## Ir8 Pd1 (110) (space group I4/mmm), slab thickness = 11.5 Å
GGA-PBEsol results
mean density of states in a window of roughly ±0.2 eV centred on E_F: 1.155 states/eV per atom

## Cu1 Np1 O1 P1 (100) (space group P4/nmm), slab thickness = 3.7 Å
optPBE-vdW results
mean density of states in a window of roughly ±0.2 eV centred on E_F: 1.334 states/eV per atom
near-E_F spin polarization: 78.50 %
maximum atom-resolved spin moment: 3.302 μB

## Co1 Ni2 Pd1 (space group R3m)
HSE06 results
mean density of states in a window of roughly ±0.2 eV centred on E_F: 0.482 states/eV per atom
near-E_F spin polarization: -51.01 %
maximum atom-resolved spin moment: 2.087 μB

## Mn3 Ni1 (0001) (space group P6_3/mmc), slab thickness = 5.9 Å
GGA-PBEsol results
remark: doubtful
mean density of states in a window of roughly ±0.2 eV centred on E_F: 1.145 states/eV per atom
near-E_F spin polarization: -26.45 %
maximum atom-resolved spin moment: 0.895 μB